First-principles data

compound & system & theory & remark & (+1/0) CTL above the VBM [eV] & pressure derivative of the (+1/0) level position above the valence-band maximum [meV/GPa] & d(E$_C$ − E$_T$)/dp, +1/0 level [meV/GPa] \\
\hline
wurtzite zinc(II) oxide & Cu$_{Zn}$–Li$_{i}$ complex, ground-state structure at each charge state q & HSE06 & not checked against measurements & 1.65 & 18 & -1 \\